Computed values

Formula  Symmetry  Case  Theory  Remark  ²⁹Si Fermi contact term [MHz]  Anisotropic HF interaction constant b for ²⁹Si (defined by A∥ = a + 2b) [MHz]
diamond cubic Si  Fd-3m  Mn on Si's site, charge -2, spin 5/2, about Td symmetry, nucleus: Si with 3 Si at 2.33 Å and 1 Mn at 2.43 Å, 2.43 Å from the atom with the most spin, mean of 4 alike  r2SCAN on HSE06 geometries  the isotropic part lacks core polarization  17.9  -0.63
3C-SiC  F-43m, no. 216  V(C)-V(C) pair, 3C polytype, charge +1, spin 1/2, about Cs symmetry, nucleus: Si with 3 C at 1.87 to 1.91 Å and 1 Si at 2.63 Å, with the most spin, mean of 2 alike  hybrid DFT (HSE06)  the isotropic part lacks core polarization  -221  -29.9
β-Si3N4  P63/m, no. 176  Mn(Si) defect, charge +1, spin 1, about Cs symmetry, nucleus: Si with 4 N at 1.72 to 1.76 Å, 3.09 Å from the atom with the most spin, mean of 2 alike  DD-PBE0 on HSE06 geometries  the isotropic part lacks core polarization  -7.00  -0.91
alpha-quartz SiO2  P3221, no. 154  B(Si)-Mg(Si) pair, charge -2, spin 1/2, about C1 symmetry, nucleus: Si with 4 O at 1.59 to 1.62 Å, 3.48 Å from the atom with the most spin  hybrid DFT (HSE06)  the isotropic part lacks core polarization  1.59  -0.45